First-principles data

compound & space group & functional & energy of formation [eV/atom] \\
\hline
Hg5S2Se2Te & Imm2 & GGA-PBEsol & -0.18 \\